HSE06 hybrid DFT predicts that Hg_Cu in CuHg2AlS4 (I-4, no. 82) (remark: further charges may be stable) has a (0/+) thermodynamic transition level above the valence band edge of 1.33 eV and a (0/+) thermodynamic transition level below the conduction band edge of 0.00 eV.

r2SCAN meta-GGA predicts that a dilute Cu dopant in CaGaN (P4/nmm, no. 129) (remark: it replaces Ga; with a chemical potential of -0.5 eV for the replaced atom) has a solution energy E_sol (elemental solute reference) of 0.81 eV.

r2SCAN meta-GGA predicts that the (210) NiAsSe surface (P213, no. 198) (Se (out of AsSe) termination above half a layer of Ni, As (out of AsSe) and Ni) has a work function φ of 5.14 eV.

r2SCAN meta-GGA gives the B_Si-Na_i associate in low quartz (silicon dioxide) a (0/+) thermodynamic transition level above the valence band edge of 0.26 eV.

HSE06 hybrid DFT gives W_Ti in PZT 50/50 (R3m, no. 160) a (+/2+) thermodynamic transition level above the valence band edge of 2.84 eV and a (+/2+) thermodynamic transition level below the conduction band edge of 1.07 eV.

r2SCAN meta-GGA gives the (0001) Mg3In surface (P63/mmc, no. 194) (Mg3In termination above Mg3In) a surface energy γ of 0.52 J m⁻².

r²SCAN+rVV10 with HSE06 band edges gives Cr on As's site in As2SO6 (P21212) a ZPL energy for hole capture by the -1 charge state of 3.50 eV, a lattice relaxation energy for hole capture by the -1 charge state of 1.55 eV, an average phonon energy for hole capture in charge state -1 of 61 meV, a classical barrier for nonradiative hole capture in charge state -1 of 0.62 eV, an emission peak energy for radiative hole capture in charge state -1 of 1.95 eV and a FWHM at 300 K of the luminescence from hole capture by a centre of charge -1 of 0.79 eV.

r2SCAN meta-GGA predicts that the (110) surface of YGa (Cmcm) (ending in Y over Ga) has a mean of the two principal surface stresses (tension positive) of -0.1 N/m.

r²SCAN with HSE06 band edges gives P_Si in Li2CdSiS4 (Pmn21, no. 31) (at the chemical potential limit most favorable to the defect) a midgap formation energy of 0.67 eV.

r²SCAN with HSE06 band edges predicts that C_As in iron diarsenide (Pnnm, no. 58) (at the chemical potential limit most favorable to the defect) (remark: further charges may be stable) has a midgap formation energy of 3.38 eV.

r²SCAN with HSE06 band edges predicts that S on F's site in Na3ScF6 (P21/c) (site 4e at 0.25 0.71 0.42, in the growth that favours it most) (remark: further charges may be stable) has a midgap formation energy of 2.17 eV.

r2SCAN meta-GGA predicts that the (001) Ba2CuWO6 surface (I4/mmm, no. 139) (half a layer of Ba termination above O) has a Δz of surface Ba (positive away from the slab center) of -0.40 Å.

r2SCAN meta-GGA predicts that the (010) surface of ZnAlON (Pmc21) (ending in O over Al, from the bulk band edges) has an electron affinity of 3.21 eV.

HSE06 hybrid DFT predicts that Bi_i in rhombohedral bismuth iodide (R-3, no. 148) (remark: further charges may be stable) has a (-/3+) thermodynamic transition level above the valence band edge of 1.81 eV and a (-/3+) thermodynamic transition level below the conduction band edge of 1.27 eV.

r2SCAN meta-GGA predicts that SmCuP2 (I4/mmm) has a formation energy of -0.98 eV/atom.

HSE06 hybrid DFT gives the (111) calcium orthostannate surface (Pbam, no. 55) (2 O termination above CaO, from the bulk band edges) an ionisation energy of 6.20 eV.

r2SCAN meta-GGA gives the (110) Ba3Pt2O7 surface (Cc, no. 9) (O (out of 4 O) termination above O) a work function φ of 4.92 eV.

r2SCAN meta-GGA predicts that the (10-11) cesium lead carbonate fluoride surface (P-6m2, no. 187) (F termination above Pb, from the bulk band edges) has an ionisation energy of 6.44 eV.

r²SCAN+rVV10 with HSE06 band edges predicts that Se_Bi in YBiSe3 (P21/m, no. 11) has an unpaired electron number in the q = +1 state of 0.00, an unpaired electron number in the q = 0 state of 1, an unpaired electron number in the q = -1 state of 0.00 and an unpaired electron number in the q = -3 state of 0.00.

CCSD(T) embedded in RPA+ predicts that tin diffusing interstitially in β-gallium(III) oxide (doubly positive) (remark: this method missed its lab check) has a ΔE_m ([0 1 0] direction) of 1.12 eV.

HSE06 hybrid DFT predicts that H_i in Ca2HfZrO6 (P21/c, no. 14) (remark: further charges may be stable) has a (-/+) thermodynamic transition level above the valence band edge of 4.41 eV and a (-/+) thermodynamic transition level below the conduction band edge of 1.44 eV.

r2SCAN meta-GGA predicts that a disordered solid solution of Y0.238Hf0.762NiAl (P-62m, no. 189) has a volume per atom of 16.0 Å³/atom.

r2SCAN meta-GGA gives the (100) Hf3InB surface (Pm-3m, no. 221) (Hf2B termination above HfIn and, on the other side, HfIn termination above Hf2B) an average surface energy of 1.88 J m⁻² and a mean tensile surface stress averaged over in-plane directions of 1.7 N/m.

r²SCAN+rVV10 with HSE06 band edges gives v_Te in ordered GeTe0.5Se0.5 (Pm, no. 6) (remark: further charges may be stable) a (0/2+) thermodynamic transition level above the valence band edge of 0.10 eV and a (0/2+) thermodynamic transition level below the conduction band edge of 0.10 eV.

HSE06 hybrid DFT gives the (100) Ca4GeSe5 surface (I4, no. 79) (CaSe termination above CaSe and CaSe, from the bulk band edges) an electron affinity of 1.94 eV.

r²SCAN on a learned potential's paths gives oxygen vacancy diffusion in beta-bismuth(III) oxide (ion charge: -2, path: the easiest that leads in all three directions) an energy barrier for 3D migration of 0.79 eV.

r²SCAN with HSE06 band edges gives S on Cl's site in BaSbO2Cl (Cmcm) a no-phonon line energy for electron trapping by the defect in charge state 0 of 2.73 eV, a lattice relaxation energy for electron capture by the 0 charge state of 0.80 eV, an average phonon energy ⟨ħω⟩ for electron trapping at a defect of charge 0 of 38 meV, a lower bound on the HR factor for electron capture at charge 0 of 21.1, a classical electron capture barrier ΔE_b (initial charge 0) of 1.16 eV and an emission maximum assuming radiative electron capture by a center of charge 0 of 1.93 eV.

r2SCAN meta-GGA predicts that the (110) surface of TmPdGa2 (Cmcm) (ending in Tm over Pd) has a work function φ of 3.12 eV.

r2SCAN meta-GGA predicts that C on P's site next to Zn on In's site in zinc-blende InP (F-43m) has a metastable (0/+) thermodynamic transition level above the valence band edge of -0.19 eV.

r²SCAN with HSE06 band edges gives Ge_As in zinc diarsenide (P21/c, no. 14) (lattice site 4e (0.39, 0.58, 0.72), growth environment where the defect forms most readily) a midgap formation energy of 0.68 eV.

r2SCAN meta-GGA predicts that the (301) surface of MnIr8 (I4/mmm) (ending in MnIr8 over MnIr8) has a mean of the two principal surface stresses (tension positive) of 3.9 N/m.

r²SCAN with HSE06 band edges predicts that C_B in CaMgB14 (Imma, no. 74) (Wyck. 8h, x/a = 0, y/b = 0.14, z/c = 0.38, allowed chemical potentials that minimize the defect's E_f) has a midgap formation energy of 1.32 eV.